DFT results

At the GGA-PBEsol level, MoP (space group P3m1) (under -0.8% of biaxial strain in the (0001) plane) shows a DOS within ~0.4 eV of E<sub>F</sub> of 0.385 states/eV per atom.
According to GGA-PBEsol, S substituting for N (site 2 of 4) in WMoN2 (space group P3m1) (1 in 16) has a DOS within ~0.4 eV of E<sub>F</sub> of 0.429 states/eV per atom.
According to r²SCAN+D3(BJ), a neutral Hf vacancy in Hf3SnSe8 (space group P-3m1) (36-atom cell) has a DOS within ~0.4 eV of E<sub>F</sub> of 0.412 states/eV per atom.
At the r2SCAN meta-GGA level, ZrSc<sub>2</sub>As<sub>2</sub>Se<sub>2</sub> (space group No. 47) (under +4.5% of biaxial strain in the (010) plane ({001} on the underlying tetragonal axes)) shows a DOS within ~0.4 eV of E<sub>F</sub> of 0.384 states/eV per atom.
According to GGA-PBEsol, O substituting for N (site 1 of 2) in gamma-Nb4N3 (space group I4/mmm) (16.7% O) has a DOS within ~0.4 eV of E<sub>F</sub> of 0.373 states/eV per atom.
At the PBE+D3(BJ) level, tantalum(IV) telluride (space group No. 194) shows a DOS within ~0.4 eV of E<sub>F</sub> of 0.581 states/eV per atom.
According to GGA-PBEsol, Sc<sub>5</sub>YN<sub>6</sub> (space group No. 65) has a DOS within ~0.4 eV of E<sub>F</sub> of 0.046 states/eV per atom.
At the PBE+D3(BJ) level, ReMoS<sub>2</sub>Se<sub>2</sub> (space group No. 1) (remark: doubtful: the cell's symmetry or starting geometry may have kept it from a lower structure) shows a DOS within ~0.4 eV of E<sub>F</sub> of 0.405 states/eV per atom.
According to revPBE, SrCaCd2 (space group Fm-3m) has a DOS within ~0.4 eV of E<sub>F</sub> of 0.754 states/eV per atom and an energy relative to the composition-weighted average of SrCd and CaCd in their Pm-3m forms of 9.879 meV/atom.
At the r2SCAN meta-GGA level, the point defect v<sub>W</sub><sup>×</sup> in tungsten hemiboride (space group No. 140) (24-atom cell) shows a DOS within ~0.4 eV of E<sub>F</sub> of 0.462 states/eV per atom.
According to GGA-PBEsol, the point defect Pb<sub>Sb</sub> (5-fold site) in Cu<sub>2</sub>SrSb<sub>2</sub> (space group No. 67) (1 in 12) (remark: doubtful) has a DOS within ~0.4 eV of E<sub>F</sub> of 0.296 states/eV per atom.
According to DFT-LDA, the point defect Sb<sub>Sn</sub> (next to 3 Au, 2 Pd and 2 Sn) in Sn<sub>3</sub>Au<sub>3</sub>PdIn (space group No. 6) (16.7% Sb) has a DOS within ~0.4 eV of E<sub>F</sub> of 0.377 states/eV per atom.
According to GGA-PBEsol, the point defect Pt<sub>Ni</sub> in Ni<sub>2</sub>HfSi<sub>2</sub> (space group No. 139) (1 in 10) has a DOS within ~0.4 eV of E<sub>F</sub> of 0.513 states/eV per atom.
According to r2SCAN meta-GGA, the point defect Pb<sub>Ag</sub> in rhombohedral silver antimony ditelluride (1 in 7) has a DOS within ~0.4 eV of E<sub>F</sub> of 0.204 states/eV per atom.
At the GGA-PBEsol level, marcasite iron ditelluride shows a DOS within ~0.4 eV of E<sub>F</sub> of 0.344 states/eV per atom.
According to PBE+D3, the point defect Au<sub>Cu</sub> in SnCuAg (space group No. 139) (10% Au) has a DOS within ~0.4 eV of E<sub>F</sub> of 0.325 states/eV per atom.
According to GGA-PBEsol, the point defect Ir<sub>Y</sub><sup>×</sup> in C15 Ir<sub>2</sub>Y (24-atom cell) has a DOS within ~0.4 eV of E<sub>F</sub> of 0.855 states/eV per atom.
According to GGA-PBEsol, HfTiC (space group R3m) (under +0.5% of biaxial strain in the (0001) plane) has a DOS within ~0.4 eV of E<sub>F</sub> of 0.586 states/eV per atom.
According to DFT-LDA, the point defect P<sub>S</sub> (next to 2 Nb and 1 Ti) in NbTiS<sub>4</sub> (space group No. 65) (1 in 16) has a DOS within ~0.4 eV of E<sub>F</sub> of 0.417 states/eV per atom.
According to GGA-PBEsol, La5Sb3 (space group P63/mcm) has a DOS within ~0.4 eV of E<sub>F</sub> of 0.932 states/eV per atom.
At the r2SCAN meta-GGA level, ZrHfC<sub>2</sub> (space group No. 123) shows a DOS within ~0.4 eV of E<sub>F</sub> of 0.127 states/eV per atom.
According to revPBE, CuBe<sub>3</sub> (space group No. 12) has a DOS within ~0.4 eV of E<sub>F</sub> of 0.158 states/eV per atom.
According to GGA-PBEsol, As substituting for Ge in Co2Ge (space group Pnma) (25% As) has a DOS within ~0.4 eV of E<sub>F</sub> of 1.003 states/eV per atom, a degree of spin polarisation around E<sub>F</sub> of -17.40 %, a total spin magnetic moment of the cell of 3.029 μB and a largest atomic spin magnetic moment of 0.537 μB.
According to SCAN, the point defect Ta<sub>W</sub> (site 3 of 3) in Mo<sub>2</sub>W<sub>3</sub>N<sub>5</sub> (space group No. 8) (16.7% Ta) (remark: doubtful: the cells may differ in a second way, such as a distortion that only some of them made, so their differences needn't come from the stated change) has a DOS within ~0.4 eV of E<sub>F</sub> of 0.458 states/eV per atom.
At the optB88-vdW level, B27-titanium monoboride shows a DOS within ~0.4 eV of E<sub>F</sub> of 0.536 states/eV per atom.
At the GGA-PBEsol level, the point defect Mn<sub>Fe</sub> in CuAl2-type FeZr<sub>2</sub> (12.5% Mn) shows a DOS within ~0.4 eV of E<sub>F</sub> of 1.113 states/eV per atom.
According to r²SCAN+SOC, WNbS<sub>2</sub>Se<sub>2</sub> (space group No. 156) has a DOS within ~0.4 eV of E<sub>F</sub> of 0.371 states/eV per atom.
At the r2SCAN meta-GGA level, Ge<sub>3</sub>Sn (space group No. 31) shows a DOS within ~0.4 eV of E<sub>F</sub> of 0.052 states/eV per atom.
At the GGA-PBEsol level, the point defect Al<sub>Ni</sub> in lutetium nickel borocarbide (space group No. 139) (10% Al) shows a DOS within ~0.4 eV of E<sub>F</sub> of 0.421 states/eV per atom.
According to r2SCAN meta-GGA, Zr4WC5 (space group R-3m) has a DOS within ~0.4 eV of E<sub>F</sub> of 0.216 states/eV per atom.
At the rev-vdW-DF2 level, a neutral Pt-on-Se antisite in 1T-PtSe2 (space group P-3m1) (27-atom cell) shows a DOS within ~0.4 eV of E<sub>F</sub> of 0.236 states/eV per atom.
According to GGA-PBEsol, a neutral H interstitial in MoAl12 (space group Im-3) (26-atom cell) has a DOS within ~0.4 eV of E<sub>F</sub> of 0.305 states/eV per atom.